DFT results

With r²SCAN+D3(BJ)-ATM, we obtain for tetragonal MgLiFrTe2(100) [I-4m2] (film thickness 13.9 Å) a γ_surf of 0.52 J/m^2.

Calculations on orthorhombic Ni2Ti2GeSi(010) [Pmc21] (film thickness 14.0 Å) with SevenNet-l3i5 (machine-learned potential) yield a γ_surf of 1.71 J/m^2.